First-principles data

HZO (space group Pc, #7), yttrium–yttrium defect pair (YZr–YZr), polar orthorhombic phase, Hf and Zr in alternate (001) planes, charge -1, spin 1/2, about C1 symmetry, nucleus: Y with 7 O at 2.16 to 2.35 Å, part of the defect, 4.43 Å from the atom with the most spin / HSE06 (remark: this charge is never the stable one; the isotropic part lacks core polarization) / principal ⁸⁹Y hyperfine value (smallest in size): -0.27 MHz / principal ⁸⁹Y hyperfine value (middle in size): -0.32 MHz / principal ⁸⁹Y hyperfine value (largest in size): -0.72 MHz
cubic yttrium oxide (space group Ia-3, #206), zinc-for-yttrium substitution (ZnY), charge 0, spin 1/2, on the Y site with 6 O at a mean 2.28 Å, about C1 symmetry, nucleus: Y with 6 O at 2.23 to 2.37 Å, 2.37 Å from the atom with the most spin / HSE06 (remark: a lower, rearranged state exists; the isotropic part lacks core polarization) / principal ⁸⁹Y hyperfine value (smallest in size): 4.92 MHz / principal ⁸⁹Y hyperfine value (middle in size): 5.02 MHz / principal ⁸⁹Y hyperfine value (largest in size): 5.56 MHz